DFT results

According to r²SCAN, Y2Ni5Zn12 (R-3m, no. 166) has an electronic DOS at the Fermi energy of 0.51 per eV per atom. According to r²SCAN, Yb4Ge3Si (Pmm2) has an electronic DOS at the Fermi energy of 0.93 per eV per atom. At the r²SCAN level, Ti2NiIr2AgAl2 (P-4m2, no. 115) shows an electronic DOS at the Fermi energy of 0.52 per eV per atom. At the r²SCAN level, ordered Hf0.75Zr0.25Pd3 (P4/mmm, no. 123) shows an electronic DOS at the Fermi energy of 0.18 per eV per atom. At the r²SCAN level, Y4NiPd (C2/c, no. 15) shows an electronic DOS at the Fermi energy of 1.05 per eV per atom. According to r²SCAN, Mg2Ag6Al (P42/mnm) has an electronic DOS at the Fermi energy of 0.22 per eV per atom. According to r²SCAN, Mg4InGa (C2/m) has an electronic DOS at the Fermi energy of 0.30 per eV per atom. According to r²SCAN, Y5Ag2Sb (I4/mcm) has an electronic DOS at the Fermi energy of 0.85 per eV per atom. According to r²SCAN, La2Ni3RhGa4 (P-4m2, no. 115) has an electronic DOS at the Fermi energy of 0.62 per eV per atom. At the r²SCAN level, Y3PdAg (P-1, no. 2) shows an electronic DOS at the Fermi energy of 0.86 per eV per atom. According to r²SCAN, HfAuZn3 (Pnma, no. 62) has an electronic DOS at the Fermi energy of 0.38 per eV per atom. According to r²SCAN, BaAgGe (Imm2, no. 44) has an electronic DOS at the Fermi energy of 0.17 per eV per atom. According to r²SCAN, La5Pb4 (Pnma) has an electronic DOS at the Fermi energy of 0.37 per eV per atom. According to r²SCAN, antiperovskite Lu3InN (Pm-3m) has an electronic DOS at the Fermi energy of 0.37 per eV per atom. According to r²SCAN, ZrCo3P2 (C2/m, no. 12) has an electronic DOS at the Fermi energy of 0.37 per eV per atom. At the r²SCAN level, Hf6AuIn (Pm-3) shows an electronic DOS at the Fermi energy of 0.90 per eV per atom. At the r²SCAN level, La3NiGa10 (Pmmm, no. 47) shows an electronic DOS at the Fermi energy of 0.30 per eV per atom. According to r²SCAN, LiNi3Ge (Cmcm) has an electronic DOS at the Fermi energy of 0.45 per eV per atom. According to r²SCAN, CeNiBiH2 (P63/mmc, no. 194) has an electronic DOS at the Fermi energy of 0.17 per eV per atom. According to r2SCAN+U, YbU(BO3)2 (R-3, no. 148) has an electronic DOS at the Fermi energy of 0.92 per eV per atom. According to r²SCAN, YHfNi2As2 (P63/mmc, no. 194) has an electronic DOS at the Fermi energy of 0.39 per eV per atom. At the r²SCAN level, La4RhGa3 (Pmm2, no. 25) shows an electronic DOS at the Fermi energy of 0.84 per eV per atom. At the r²SCAN level, Ba2AgAu (Amm2, no. 38) shows an electronic DOS at the Fermi energy of 0.73 per eV per atom. According to r²SCAN, CaAgGe (Pnma, no. 62) has an electronic DOS at the Fermi energy of 0.29 per eV per atom.